{"compound": "low-density a-InGaZnO4 (ρ = 4.75 g/cm³)", "system": "O atom (bonded to 3 Ga and 1 Zn at 1.93 to 2.10 Å), quenched structure 2, no defects", "method": "r²SCAN", "remark": "such values missed their lab check; a learned potential made the glass; the sign means little, as η is near 1", "oxygen-17 quadrupolar coupling C_Q [MHz]": -1.60, "asymmetry η_Q of the quadrupole coupling tensor": 0.91}